Simulation summary

formula	space group	functional	result
cubic InP	F-43m	HSE06 with spin-orbit coupling where it matters, at 300 K	density-of-states mass of the electrons in HSE06 0.09 mₑ
Cs6CdTl6Pb6(11-20) surface	R-3	r2SCAN meta-GGA	ionization energy 1.93 eV
Y2Pt2O7	Fd-3m	r2SCAN meta-GGA	shear modulus 103 GPa; Young's modulus 266 GPa
Li2CrO3	C2/c	derived from harmonic phonons (r2SCAN+U, with PBEsol+U's Born charges)	harmonic heat capacity per volume at 298 K by r2SCAN+U 3.66 MJ/(m³·K)
GaAlF6	C2/m	r2SCAN meta-GGA	net moment 0.00 μB/atom
Nb2SiTe4	P2_1/c	HSE06 hybrid DFT	calculated least direct gap 0.67 eV
Co2Ni	Pnma	DFT (PBEsol)	phonon-limited resistivity at 300 K along the best direction 2.10 μΩ cm; mean spin polarisation of a current that phonons alone scatter 93 %; size of the mean spin polarisation of a current that phonons alone scatter 93 %; largest spin polarisation along any direction of a current that phonons alone scatter 95 %
MgTi(BO3)2	R-3	r2SCAN meta-GGA	volume 9.1 Å³/atom
Lu2CrTh3O12	P-42m	r2SCAN meta-GGA	calculated band gap 2.39 eV
Sc4Os3Pb	Im-3m	DFT (PBEsol)	shear modulus 66 GPa; Young's modulus 173 GPa
Al2GeS	I-42d	HSE06 hybrid DFT	volume 21.9 Å³/atom
Ca3P2F4	C222_1	r2SCAN meta-GGA	volume 16.8 Å³/atom